First-principles data

crystal & space group & case & method & remark & result \\
\hline
the gas-phase dissociative electron attachment e⁻ + RuO2F2 → RuOF2 + O⁻ & - & - & ωB97M-V//ωB97X-D3(BJ) & not checked against measurements; unsure, as CCSD(T) disagrees & thermodynamic threshold (T = 0 K) 1.75 eV \\
polar orthorhombic (Pca2_1) Hf$_{0.5}$Zr$_{0.5}$O$_{2}$, Y on 3.12% of cation sites, Ga on 3.12% of cation sites, compensating O vacancies on 1.56% of O sites & - & σ = 0, Hf$_{15}$Zr$_{15}$YGaO$_{63}$ SQS (one configuration), lowest path found for P reversal of 32 f.u., no constraint on the path & HSE06 on r2SCAN+rVV10 geometries & - & calculated energy band gap (at the transition state) 5.4 eV \\
B-niobia & - & boron interstitial & HSE06 & a lower state may be missing; this method missed its lab check on levels & zero-phonon line for hole capture in charge state +2 3.42 eV; Franck-Condon shift d$_{FC}$ for capture of a hole by a center of charge +2 0.83 eV; ⟨ħω⟩ (h⁺ capture, initial q = +2) 94 meV; lower limit of the Huang-Rhys parameter for hole capture at q = +2 8.8; classical nonradiative hole-trapping barrier (defect charge +2 before capture) 2.04 eV; vertical emission energy for radiative hole capture by the +2 state 2.60 eV \\
COS on the bare cobalt (0001) surface & - & molecular adsorption, coverage 1.19 nm⁻² & r2SCAN+rVV10 & at best metastable, as a reacted form is lower in r2SCAN+rVV10 & total Bader charge summed over the adsorbate atoms, net of nuclear charge -0.04 e; change in work function on adsorption (ΔΦ) -0.46 eV; absolute Hirshfeld spin moment of the adsorbate 0.04 Bohr magnetons \\
Sn$_{2}$Mg$_{2}$Ba & P4/nmm, no. 129 & relaxed using the r2SCAN functional & LAK + Boltzmann transport with a constant mean free path & not checked against measurements & transverse orbital magnetoresistance Δρ/ρ at Bλ = 100 T nm (averaged over three axes) 4.4 %; transverse orbital magnetoresistance Δρ/ρ at Bλ = 1000 T nm (averaged over three axes) 130 %; orbital magnetoresistance with field parallel to current (average of three axes, B times mean free path = 100 T nm) 1.2 %; orbital magnetoresistance with field parallel to current (average of three axes, B times mean free path = 1000 T nm) 7.9 % \\
trigonal yttrium oxide fluoride & - & substitutional indium on the yttrium site & r2SCAN with HSE06 band edges & - & zero-phonon line for hole capture in charge state -2 4.94 eV; Franck-Condon shift d$_{FC}$ for capture of a hole by a center of charge -2 1.42 eV; ⟨ħω⟩ (h⁺ capture, initial q = -2) 48 meV; lower limit of the Huang-Rhys parameter for hole capture at q = -2 29.8; classical nonradiative hole-trapping barrier (defect charge -2 before capture) 2.17 eV; photoluminescence linewidth at 300 K for recombination of a valence-band hole with the defect in charge state -2 0.72 eV \\
hafnium zirconate & P2$_{1}$, no. 4 & substitutional magnesium on the hafnium site, ordered alloy, elemental reference states for all atomic chemical potentials & HSE06 & a hybrid suits this metal reservoir poorly; not checked against measurements & defect formation energy at mid-gap 4.31 eV; defect charge state q (E$_{F}$ at midgap) -2 e; formation energy in the +2 charge state with the Fermi level at the valence band maximum 6.54 eV; formation energy in the 0 charge state with the Fermi level at the valence band maximum 7.23 eV; formation energy in the -2 charge state with the Fermi level at the valence band maximum 10.06 eV \\
TiN (100) surface, no adsorbates & - & etch step *NH + HF(g) → F (on 1 Ti) + *NH-H (HF splitting its H-F bond; once the site has reacted with 1 HF), cell area 1.16 nm² & RPBE//r2SCAN+rVV10 & not checked against measurements & binding energy of the reactant on the surface before reaction (negative if bound) -0.64 eV; reaction energy from the separated reactants to the product -0.30 eV \\
bare ruthenium(0001) & - & reaction [C2H3O2]* + Ru(cymene)(chd) → [C2H3O2]Ru(cymene)* + chd (Ru(cymene)(chd) = (1,3-cyclohexadiene)(p-cymene)ruthenium) at a full inhibitor layer of acetic acid (bound by AcOH → C2H3O2* + ½ H2; 7.6 per nm²), less one molecule per cell,, supercell area of 1.57 nm² & rev-vdW-DF2//r2SCAN+rVV10 & not checked against measurements & ΔE$_{r}$ for non-interacting reactants going to non-interacting products 2.60 eV \\
surface reaction CH$_{3}$CH$_{2}$OH_ads → CH$_{2}$CH$_{2}$OH_ads + H_ads on Mo(110) with 5.3 × 10¹⁴ cm⁻² of preadsorbed Br & - & A = 1.12 nm² & optB88-vdW//rev-vdW-DF2 & the same calculation in rev-vdW-DF2 missed its lab check on clean surfaces' barriers; the layer rearranges into a higher form than its reference, and a lower one may exist & forward barrier E$_{a}$,fwd, referenced to the adsorbed reactant 1.07 eV; E$_{a}$,rev (from separately adsorbed products) 0.99 eV \\
gas-phase reaction Si(OCH3)3(CH2CH2CH3) + HOSiH2OSiH2OH → Si(OCH3)2(CH2CH2CH3)(OSiH2OSiH2OH) + CH3OH & - & second reactant: a molecular model of a pair of neighbouring silanols; surface modeled: silica & transition-state theory with Eckart tunneling on ωB97M-V//ωB97X-D3(BJ) & not checked against measurements; a proton relay through the neighboring OH wasn't searched, and can be far lower & log10 of the ratio of reaction rate to collision rate at 100 °C in the high-pressure limit -15.8; log10 of the ratio of reaction rate to collision rate at 200 °C in the high-pressure limit -14.2; log10 of the ratio of reaction rate to collision rate at 300 °C in the high-pressure limit -13.2; log10 of the ratio of reaction rate to collision rate at 400 °C in the high-pressure limit -12.4 \\
Si–N bond rupture upon HF attack on the silicon nitride model compound Si(NH$_{2}$)$_{3}$-N(SiH$_{3}$)$_{2}$ in aqueous media & - & associative alternative to the lowest reaction path identified, at 1 M etchant with 3 more explicit waters & PBE0-D3(BJ)/SMD//B3LYP-D4 & this method missed its lab check; ωB97M-V's Si-N barriers are far below those from measured etch rates & activation free energy at 25 °C (largest rise from the reactants or any earlier minimum) 79.3 kJ/mol \\